Calculations on CoRaO6At (#149) with PET-MAD-S 1.6 (machine-learned potential) (remark: without LO-TO splitting) yield a highest Γ-point phonon frequency of 594 cm⁻¹.

Calculations on Al2FeMn (#225) with GGA-PBEsol (remark: without LO-TO splitting) yield a highest Γ-point phonon frequency of 353 cm⁻¹.